Simulation summary

1. PbGaNaO4 [I-4, tetragonal]: GGA-PBEsol elastic Debye temperature θ_D 214.9 K
2. AlCuO2 [C2/m, monoclinic]: HSE lattice parameter a 2.856 angstrom, unit-cell parameter c 16.96 angstrom, density 5.095 g cm⁻³, ⟨d_NN⟩ 1.877 angstrom, average distance d_avg from Al to the 6 nearest atoms 1.908 angstrom; vs experiment: AlCuO2 (rhombohedral, R-3m): density = 5.104 g/cm³ (X-ray)
3. Pb3Sn2Se2Te3 [R3m, rhombohedral]: HSE average volume per atom 31.5 Å3/atom
4. r-BN [R3m, rhombohedral], (0001) in-plane biaxial strain of +2%: HSE06+BSE binding energy E_bind of the lowest momentum-direct exciton 0.828 eV, excitation energy of the lowest-lying bright excitonic state 5.014 eV, refractive index at 589 nm including excitonic effects 2.236; vs experiment: unstrained BN (hexagonal, P63/mmc): exciton binding energy = 150 meV (approximate); unstrained BN (zincblende, F-43m): refractive index = 2.117 (nominally at 540-590 nm)
5. Cu2ZnSiS2Se2 [Fmm2], -3% biaxial strain in the (001) plane: HSE lattice parameter a 7.338 angstrom, length of lattice vector b 7.466 angstrom, unit-cell parameter c 11.28 angstrom, density 4.758 g cm⁻³, ⟨d_NN⟩ 2.241 angstrom, shortest Zn–neighbor distance in the first coordination shell 2.360 angstrom
6. GaAl4As3Sb2 [R3m]: PET-OMat-S (machine-learned potential) incompressibility 57 GPa
7. Rh3Ta [P6_3/mmc, hexagonal]: GGA-PBEsol electrical resistivity at 300 K 10.6 μΩ·cm
8. InCu2TlCl6 [R-3, rhombohedral]: PET-OMat-S (machine-learned potential) incompressibility 19 GPa